{"formula": "TiScO", "sg": "P4/nmm", "case": "(001) face", "xc": "DFT-r2SCAN", "surface energy [J m-2]": 1.15}
{"formula": "VBe₁₅O₁₆", "sg": "P1", "case": "(101) face", "xc": "DFT-r2SCAN", "remark": "may be polar", "surface energy [J m-2]": 1.20}
{"formula": "B20 NiSi", "case": "(210) face, non-spin-polarized", "xc": "DFT-r2SCAN", "surface energy [J m-2]": 1.00}
{"formula": "ordered Zr₀.₇₅Ti₀.₂₅SnO₃", "sg": "Pm", "case": "(010) face", "xc": "DFT-r2SCAN", "surface energy [J m-2]": 1.08}
{"formula": "Ni₉Li₁₃O₂₂", "sg": "P1̄", "case": "(1̄11) face", "xc": "DFT-r2SCAN", "surface energy [J m-2]": 1.12}
{"formula": "NaPO3NH3", "sg": "P63", "case": "(10-10) surface", "xc": "DFT-r2SCAN", "surface energy [J m-2]": 0.56}
{"formula": "SnSc₃C", "sg": "Pm3̄m", "case": "(310) face", "xc": "DFT-PBEsol", "surface energy [J m-2]": 1.80}
{"formula": "Ti₃N₂", "sg": "Immm", "case": "(010) face", "xc": "DFT-r2SCAN", "surface energy [J m-2]": 1.84}
{"formula": "CrCaO₄", "sg": "I4₁/a", "case": "(112) face, non-spin-polarized", "xc": "DFT-r2SCAN", "surface energy [J m-2]": 0.52}
{"formula": "Ti2ZnGa3", "sg": "Cmmm", "case": "(151) surface", "xc": "DFT-r2SCAN", "surface energy [J m-2]": 1.59}
{"formula": "Cu₆Pd₁₂Sb", "sg": "R3̄", "case": "(112̄0) face", "xc": "DFT-r2SCAN", "surface energy [J m-2]": 1.55}
{"formula": "Ni₁₅CrSi₂₄", "sg": "P3m1", "case": "(101̄0) face", "xc": "DFT-r2SCAN", "surface energy [J m-2]": 1.54}